Calculated properties

Crystal, System, Functional, Remark, Result
"HfO₂ (amorphous, bare surface)", "reaction MoO2Cl2 → MoO2Cl* + Cl* at a full inhibitor layer of aniline (bound by aniline → C6H6N* + H*; 1.7 per nm²), 1.19 nm² supercell", optB88-vdW//r2SCAN+rVV10, not checked against measurements; in the adsorbed product the ligand only bridges to the surface; one patch of a glass that a learned potential made, "ΔE, separated reactants → adsorbed products -1.10 eV"
bare Cu(111), "reaction [C4H9S]* + Co(CO)3(NO) → [C4H9S]Co(CO)2(NO)* + CO at a full inhibitor layer of butanethiol (bound by BuSH → C4H9S* + ½ H2; 6.1 per nm²), less one molecule per cell,, 1.48 nm² cell", rev-vdW-DF2//r2SCAN+rVV10, not checked against measurements, "ΔE, separated reactants → adsorbed products 1.06 eV; reaction energy between isolated reactants and isolated products 0.94 eV"
a-MoO₃ surface (4.1 OH nm⁻²) representing the native oxide of molybdenum, "reaction O-H* + Hf(MeCp)2Me2 → O-Hf(MeCp)Me2* + MeCpH (Hf(MeCp)2Me2 = dimethylbis(methylcyclopentadienyl)hafnium), in-plane cell area 1.46 nm², pressure of the gas 10 Pa", transition-state theory on HSE06-D3(BJ)//r2SCAN+rVV10, "r2SCAN+rVV10 missed its lab check on sticking probabilities; an upper limit; from a constrained structure, not a true saddle; one patch of a glass that a learned potential made; with estimated vibrations", "base-10 logarithm of the per-site net rate in s⁻¹ at 150 °C, assuming no competing reactions -6.7; base-10 logarithm of the per-site net rate in s⁻¹ at 250 °C, assuming no competing reactions -5.8; base-10 logarithm of the per-site net rate in s⁻¹ at 350 °C, assuming no competing reactions -5.1; base-10 logarithm of the per-site net rate in s⁻¹ at 450 °C, assuming no competing reactions -4.6"
bare Mo(110) versus α-cristobalite SiO2(101) with 4.9 single silanols per nm², "initial uptake of Mo(CO)6 with no inhibitor, at 10 Pa precursor", transition-state theory on rev-vdW-DF2//r2SCAN+rVV10 (no better than guessing on published processes), "this method missed its lab check on sticking probabilities; first steps on ideal surfaces, not a film's selectivity; this approach missed its lab check on selectivity; uptake on Mo(110) may be too high", base-10 logarithm of the ratio of the uptake rate on Mo(110) to that on hydroxylated cristobalite at 150 °C 15.5; base-10 logarithm of the ratio of the uptake rate on Mo(110) to that on hydroxylated cristobalite at 250 °C 13.3; base-10 logarithm of the ratio of the uptake rate on Mo(110) to that on hydroxylated cristobalite at 350 °C 11.7
bare Mo(110) slab, "reaction ZnEt2 → C4H9Zn* + H* (by C-H scission; ZnEt2 = diethylzinc) at a full inhibitor layer of butanethiol (bound by BuSH → C4H9S* + ½ H2; 5.9 per nm²), in-plane cell area 1.54 nm², pressure of the gas 10 Pa", transition-state theory on r2SCAN+rVV10, "not checked against measurements; assumes that the H is carried off; from a constrained structure, not a true saddle; other bonds change too; the inhibitors move aside, over an unknown barrier; the top may be a constrained point on the way into the layer; with estimated vibrations", "base-10 logarithm of the per-site net rate in s⁻¹ at 150 °C, assuming no competing reactions -19.7; base-10 logarithm of the per-site net rate in s⁻¹ at 250 °C, assuming no competing reactions -16.0; base-10 logarithm of the per-site net rate in s⁻¹ at 350 °C, assuming no competing reactions -13.5"
bare Ru(0001), "reaction HfCp(NMe2)3 → C11H22HfN3* + H* (by C-H scission; HfCp(NMe2)3 = (cyclopentadienyl)tris(dimethylamido)hafnium) at a full inhibitor layer of benzenethiol (bound by PhSH → C6H5S* + ½ H2; 1.9 per nm²), less one molecule per cell,, 1.57 nm² cell, gas at 10 Pa", transition-state theory on r2SCAN+rVV10, "not checked against measurements; an unconfirmed saddle; the inhibitors move aside, over an unknown barrier; with estimated vibrations", "Arrhenius activation energy for reaction from the adsorbed state (250 °C) 0.42 eV; log10 of the frequency factor for reaction of the adsorbed molecule in s⁻¹ at 250 °C 13.1; common logarithm of the forward reaction rate coefficient (per second, from the adsorbed state) at 250 °C 9.0; log10 of the reverse rate constant in s⁻¹ at 250 °C 6.5; log10 of the reaction probability per impingement at T = 250 °C 0.0"
bare W(110) slab, "(cyclopentadienyl)tris(dimethylamido)zirconium adsorbed on a full inhibitor layer of aniline (bound by aniline → C6H6N* + ½ H2; 2.7 per nm²), less one molecule per cell,, 1.48 nm² supercell", transition-state theory on r2SCAN+rVV10, not checked against measurements; with estimated vibrations, Arrhenius activation energy of molecular desorption at 250 °C 1.85 eV; log10(A_des / s⁻¹) for molecular desorption at 250 °C 24.1; log10(k_des/s⁻¹) for molecular desorption at 150 °C 2.1; log10(k_des/s⁻¹) for molecular desorption at 250 °C 6.3; log10(k_des/s⁻¹) for molecular desorption at 350 °C 9.2
OH-terminated amorphous Al₂O₃ (7.2 OH nm⁻²), "reaction O-H* + MoCl5 → O-MoCl4* + HCl at a full inhibitor layer of (dimethylamino)dimethyl(3,3,3-trifluoropropyl)silane (bound by SiMe2(C2H4CF3)(NMe2) + H* → SiC5H10F3* + C2H7N; 1.8 per nm²), in-plane cell area 1.11 nm², pressure of the gas 10 Pa", transition-state theory on HSE06-D3(BJ)//r2SCAN+rVV10, not checked against measurements; an unconfirmed saddle; one patch of a glass that a learned potential made; the slab has a lower form; with estimated vibrations, "Arrhenius activation energy for reaction from the adsorbed state (400 °C) 1.15 eV; common logarithm of the forward reaction rate coefficient (per second, from the adsorbed state) at 400 °C 5.1; log10 of the reverse rate constant in s⁻¹ at 400 °C 5.0; log10 of the reaction probability per impingement at T = 400 °C -7.9"
pristine (100) surface of TiN, "MoO2Cl2 adsorbed on a full inhibitor layer of 1,2-ethanedithiol (bound by ethanedithiol → C2H5S2* + ½ H2; 3.4 per nm²), less one molecule per cell,, 1.78 nm² supercell", transition-state theory on rev-vdW-DF2//r2SCAN+rVV10, not checked against measurements; the reference layer relaxed to a lower form; with estimated vibrations, Arrhenius activation energy of molecular desorption at 400 °C 2.49 eV; log10(k_des/s⁻¹) for molecular desorption at 250 °C -4.9; log10(k_des/s⁻¹) for molecular desorption at 400 °C 0.5; log10(k_des/s⁻¹) for molecular desorption at 550 °C 3.9
OH-terminated amorphous SiO₂ (4.1 OH nm⁻²), "reaction [C6H5O]* + MoCl5 → Cl* + [C6H5O]MoCl4 at a full inhibitor layer of phenol (bound by phenol + OH* → C6H5O* + H2O; 4.1 per nm²), less one molecule per cell,, in-plane cell area 1.45 nm², pressure of the gas 10 Pa", transition-state theory on HSE06-D3(BJ)//r2SCAN+rVV10, not checked against measurements; an unconfirmed saddle; one patch of a glass that a learned potential made; the slab has a lower form; with estimated vibrations, "Arrhenius activation energy for reaction from the adsorbed state (400 °C) 1.65 eV; common logarithm of the forward reaction rate coefficient (per second, from the adsorbed state) at 400 °C -1.0; log10 of the reverse rate constant in s⁻¹ at 400 °C 1.6; log10 of the reaction probability per impingement at T = 400 °C -12.6"
bare Ta(110), "reaction Hf(NMe2)4 → HfC6H18N3* + C2H5N* + H* (in which further bonds part too; Hf(NMe2)4 = tetrakis(dimethylamido)hafnium), 1.23 nm² cell", r2SCAN+rVV10, not checked against measurements, "ΔE, separated reactants → adsorbed products -5.51 eV"
"Si(110), with one H on each top Si atom", "reaction Si-H* + HfCp(NMe2)3 → Si-Hf(NMe2)3* + CpH (HfCp(NMe2)3 = (cyclopentadienyl)tris(dimethylamido)hafnium), 1.25 nm² cell", optB88-vdW//r2SCAN+rVV10, not checked against measurements; the gaseous product is hardly bound there, "ΔE, separated reactants → adsorbed products 1.22 eV"
"OH-terminated disordered RuO₂ layer on Ru(0001) at 3.8 OH/nm², modelling native ruthenium oxide", "reaction C4H12NOSi* + H2 → C4H13NOSi + H* at a full inhibitor layer of bis(dimethylamino)dimethylsilane (bound by SiMe2(NMe2)2 + H* → SiC4H12N* + C2H7N; 1.9 per nm²), in-plane cell area 1.57 nm², pressure of the gas 10 Pa", transition-state theory on r2SCAN+rVV10, this method missed its lab check on layers' densities and losses; one patch of a glass that a learned potential made; the reference surface relaxed to a lower form; the surface rearranged as it relaxed, "Arrhenius activation energy for reaction from the adsorbed state (250 °C) 0.28 eV; log10 of the frequency factor for reaction of the adsorbed molecule in s⁻¹ at 250 °C 11.6; common logarithm of the forward reaction rate coefficient (per second, from the adsorbed state) at 250 °C 9.0; log10 of the reverse rate constant in s⁻¹ at 250 °C 6.1; Arrhenius activation energy for desorption of the gaseous product at 250 °C 1.49 eV; log10(ν_des / s⁻¹) of the gaseous product at 250 °C 19.2"
pristine (110) surface of NiAl, "reaction Ru(tmm)(CO)3 → Ru(tmm)(CO)2* + CO* (Ru(tmm)(CO)3 = tricarbonyl(trimethylenemethane)ruthenium), in-plane cell area 0.92 nm², pressure of the gas 10 Pa", transition-state theory on rev-vdW-DF2//r2SCAN+rVV10, this method missed its lab check on sticking probabilities; a higher saddle may lie on the way; a lower path may exist; the adsorbed molecule has a nearly broken bond; with estimated vibrations, "common logarithm of the forward reaction rate coefficient (per second, from the adsorbed state) at 250 °C 5.8"
a-Si₃N₄ with 4.3 NH₂/nm² and 4.3 NH/nm², "bis(N,N'-diisopropylacetamidinato)cobalt adsorbed, 2.33 nm² supercell", r2SCAN+rVV10, one patch of a glass that a learned potential made; the slab has a lower form, nearest-neighbor distance from the molecule's N to surface H 2.15 Å; total Bader charge of the adsorbed molecule -0.01 e